[r2SCAN] Y5Ag4In (P4/mmm): In 5p electron count per atom (filled states) = 2.4, band center ε_5p − E_F of occupied In states = -2.07 eV